DFT results

crystal  case  theory  remark  binding energy E<sub>b</sub> of the oxygen 1s level with respect to the vacuum level of the surface without adsorbates (calibrated to one measured line) [eV]  O 1s binding energy shift relative to the substrate peak [eV]
bare monoclinic HfO2(-111)  surface O atom (bonded to 3 Hf, and to Sn of the adsorbate; 0.5 Å below the adsorbate-free surface's top heavy atom) beside the adsorbed product of the step Sn(NMe2)4 → Sn(NMe2)3* + NMe2*, coverage 0.76 per nm²  HSE06 ΔSCF on r²SCAN+rVV10 geometries  its lab check passed, but had no case like this; the product may have lower forms  535.39  -0.10